Calculated properties

| formula | space group | theory | net moment [μB/atom] |
|---|---|---|---|
| Pu3BiH3 | Pm-3n, No. 223 | r2SCAN | 2.57 |
| CsHgMoCl6 | P312 | r2SCAN+U+rVV10 | 0.00 |
| NaCdPuCl6 | P-31c, No. 163 | r2SCAN+U | 0.56 |
| Ba4AlSn3 | Pmm2, No. 25 | r2SCAN | 0.07 |
| RbK2ZnF6 | P21/c, No. 14 | r2SCAN | 0.10 |
| Ba3Sc2NbO9 | P-3m1, No. 164 | r2SCAN | 0.07 |
| Zr4MnPd | P4/mcc, No. 124 | r2SCAN | 0.00 |
| KNaPuCl6 | P-31c, No. 163 | r2SCAN+rVV10 | 0.44 |
| manganese(III) fluoride (MnF3) | P321, No. 150 | r2SCAN+U | 1.00 |
| LaRh2AsP | P4/nmm, No. 129 | r2SCAN | 0.08 |
| Eu(OH)Br | C2/m, No. 12 | r2SCAN | 1.75 |
| Na2Au2PuSe4 | C2/m | r2SCAN | 0.00 |